First-principles data

LiV2F7 [C222_1] was studied in r2SCAN+rVV10, where its formation energy equals -3.28 eV/atom.
Within r2SCAN meta-GGA, LaCu3Fe4O12 [Im-3] is found to have a formation energy of -1.58 eV/atom.
Ru3Sn7 [Im-3m] was studied in DFT (PBE), where its formation energy equals -0.18 eV/atom.
Within r2SCAN meta-GGA, Cr2Be3Si [Cmcm] (spin-paired calculation) is found to have a formation energy of -0.17 eV/atom.
Cs2Cu3ZrF12 [R-3m] was studied in r2SCAN meta-GGA, where its formation energy equals -2.76 eV/atom.
FeCr3S6 [R3] was studied in r2SCAN meta-GGA, where its formation energy equals -0.90 eV/atom.
Within r2SCAN meta-GGA, Hf3Co2In4 [P-6] is found to have a formation energy of -0.22 eV/atom.
Cu2B3S4 [P-3m1] was studied in DFT (PBE), where its formation energy equals -0.18 eV/atom.